First-principles data

OSG (SiCOH) with a Si-CH₂-Si to Si-O-Si ratio of 1:3 (Si₃₂C₁₆O₄₈H₃₂ cell), reaction Si-C + CH3OH → Si-OCH3 + H-C of one molecule with one Si-C bond, at one 1.86 Å bond picked for a low transition state, with the attacked Si bonded to 3 O and 1 C, and the leaving C to 2 H and 2 Si at angles of 110°, 110° and 112° to the bond, with the molecule beside it, before it reacts by r2SCAN+rVV10 (remark: the glass is a bond-switching model) => internuclear distance r between the attacked silicon and the leaving carbon 1.86 Å, r(Si_attacked–O_molecule) 2.80 Å, distance of the transferred hydrogen atom from the molecule's oxygen atom 0.97 Å, distance of the transferred hydrogen atom from the leaving carbon atom 3.21 Å
a-SiC:H with 42 at.% H (modeled as Si₄₀C₄₄H₆₀), reaction Si-C + CH3OH → Si-OCH3 + H-C of one molecule with one Si-C bond, at one 1.88 Å bond picked for a low transition state, with the attacked Si bonded to 4 C, and the leaving C to 4 Si at angles of 85°, 119° and 137° to the bond, in the product by r2SCAN+rVV10 (remark: the glass is a bond-switching model; other bonds change too; the attacked bond doesn't fully break) => internuclear distance r between the attacked silicon and the leaving carbon 2.17 Å, r(Si_attacked–O_molecule) 1.93 Å, distance of the transferred hydrogen atom from the molecule's oxygen atom 1.94 Å, distance of the transferred hydrogen atom from the leaving carbon atom 1.10 Å
porous carbon-doped oxide (SiCOH) with a methyl-to-silicon ratio of 2:3 (Si₂₇C₁₈O₄₅H₅₄ supercell), reaction Si-CH3 + CH3OH → Si-OCH3 + CH4 of one molecule with one Si-CH3 bond, at one 1.83 Å bond picked as typical, with the attacked Si bonded to 3 O and 1 C, and the leaving C to 3 H and 1 Si at angles of 110°, 110° and 112° to the bond, with the molecule beside it, before it reacts by r2SCAN+rVV10 (remark: the glass is a bond-switching model) => internuclear distance r between the attacked silicon and the leaving carbon 1.83 Å, r(Si_attacked–O_molecule) 7.47 Å, distance of the transferred hydrogen atom from the molecule's oxygen atom 0.97 Å, distance of the transferred hydrogen atom from the leaving carbon atom 6.65 Å
amorphous Si-O-C network in which 9% of the atoms are C and none are H (model stoichiometry Si₄₂C₁₀O₆₄), reaction Si-C + H2S → Si-SH + H-C of one molecule with one Si-C bond, at one 1.93 Å bond picked as typical, with the attacked Si bonded to 2 O and 2 C, and the leaving C to 4 Si at angles of 108°, 111° and 127° to the bond, with the molecule beside it, before it reacts by r2SCAN+rVV10 (remark: the glass is a bond-switching model) => internuclear distance r between the attacked silicon and the leaving carbon 1.93 Å, r(Si_attacked–S_molecule) 6.14 Å, distance of the transferred hydrogen atom from the molecule's sulfur atom 1.34 Å, distance of the transferred hydrogen atom from the leaving carbon atom 6.97 Å